First-principles data

When IrRu3 in P63/mmc is calculated with SevenNet-l3i5 (machine-learned potential) (remark: without LO-TO splitting), the highest zone-center phonon frequency is 219 cm⁻¹.